{"formula": "zinc-blende Si₀.₅Ge₀.₅", "sg": "F4̄3m, cubic", "case": "missing Ge atom (VGe), chemically ordered alloy, defect charge -1, total spin 1/2, approximate point group Cs", "xc": "DD-PBE0 on HSE06 geometries", "remark": "a lower, rearranged state exists; the state is in doubt; the ground state is unsure", "total spin population on the Ge atoms [electrons]": 0.31, "total spin population on the Si atoms [electrons]": 0.69}